bare MgO (100) substrate, C atom (bonded to 3 H and Al; one of 2 alike) of intact adsorbed AlMe2(OiPr), surface coverage 0.71 nm⁻² by HSE06 ΔSCF on r2SCAN+rVV10 geometries (remark: its lab check passed, but had no case like this) => C 1s BE (vs. E$_{vac}$ of the adsorbate-free surface, one-point calibration to experiment) 287.96 eV
clean m-HfO$_2$(001), C atom (bonded to 3 H and N; one of 6 alike) of intact adsorbed HfCp(NMe2)3, surface coverage 0.95 nm⁻² by r2SCAN on r2SCAN+rVV10 geometries (remark: the surface is metastable, as it has a lower form; partly dissociated, with a bond stretched by over 18%; a bond of the surface opens) => net Bader charge of the carbon atom in the ground state 0.41 e, Bader charge of C with the core hole (hole charge included) -0.73 e, screening electrons gained by the adsorbate with the core hole (Bader count, which overstates charge transfer) 0.18, spread of the C 1s initial-state shifts across like atoms (highest minus lowest) 1.06 eV
wurtzite AlN [P6$_3$mc], substitutional C on the N site complexed with the H interstitial ($\mathrm{C_{N}}$–$\mathrm{H_{i}}$), charge +4, C1 symmetry, local vibrational mode: the 4th highest of 4, mainly a stretch of N-C by r2SCAN meta-GGA (remark: the structure may be metastable in r2SCAN; may lie within the host's longitudinal optical band) => harmonic frequency 948 1/cm, harmonic wavenumber ν̃ with the defect's carbon-12 atom replaced by carbon-13 931 1/cm, harmonic wavenumber after ¹⁴N → ¹⁵N isotope substitution at an N site 1.50 Å from the defect C atom 938 1/cm
(2×1)-reconstructed Si(100) surface with each dimer atom capped by a single H, band of the rock of CH3 bonded to C (mixed with the symmetric Mo-N stretch of N bonded to C and Mo; the highest in wavenumber of 5 such; one mode per cell) at the reacting site after the step Si-H* + Mo(NtBu)2(NMe2)2 → Si-Mo(NtBu)2(NMe2)* + HNMe2, computational cell 1.2 nm² in area by DFT (PBEsol) (remark: not checked against measurements; the product may have lower forms) => infrared intensity per cell for polarization perpendicular to the surface 2.8 km/mol
transition state (TS) of the gas-phase silylation Ta(N(CH$_3$)$_2$)5 + SiH$_2$Cl$_2$ → Ta(N(CH$_3$)$_2$)4(SiHCl$_2$) + HN(CH$_3$)$_2$, step 1 of the 2-step singlet mechanism by ωB97X-D3(BJ) => absolute frequency of the imaginary mode 1270 1/cm, q$_{Hirshfeld}$ (first reactant fragment) 0.33 e
CuBe(111) surface [Pm$\bar{3}$m], 15.4 Å slab cut with a step profile, in-plane cell lengths 3.78 and 6.54 Å, Cu lying 1.24 Å inward of the outermost atom by r2SCAN meta-GGA => partial charge from Bader analysis -1.32 e, d$_{min}$(Cu-Be) 2.287 Å
tetragonal SrTiO$_3$, substitutional Pd on the Ti site (PdTi), charge -1, spin 1/2, about C1 symmetry, nucleus: O with 1 Ti at 1.94 Å, 1 Pd at 1.99 Å and 4 Sr at 2.62 to 2.89 Å, 1.99 Å from the atom with the most spin by r2SCAN on HSE06 geometries (remark: some of the distortion may be the host's own) => C$_Q$(¹⁷O) -6.01 MHz, local spin population from Voronoi analysis 0.009 electrons
F at an O vacancy near the interface of SiO$_2$ with relaxed Si$_{0.5}$Ge$_{0.5}$(001), at a depth of 0.0 Å in amorphous SiO$_2$ from interface 1 by HSE06 hybrid DFT (remark: one site in one model; a metastable level; its depth differs with its charge; this method missed its lab check) => +1/0 CTL relative to the Si$_{0.5}$Ge$_{0.5}$ VBM 0.52 eV, 0/-1 CTL relative to the Si$_{0.5}$Ge$_{0.5}$ VBM 0.49 eV